## AsGa2In3Sb4 [R3m, No. 160]
r2SCAN+rVV10 results
calculated band-gap energy: 0.00 eV

## Hg3Zn4Se7 [I-4m2], on the lattice of Hg3Zn4S7
hybrid DFT (HSE06) results
calculated band-gap energy: 1.48 eV

## Ga3AlP4 [R3m], -0.8% uniaxial strain along [0001]
OFR2 results
calculated band-gap energy: 1.62 eV

## Cl5NbRb2Se [I4mm, No. 107]
optB88-vdW results
calculated band-gap energy: 1.31 eV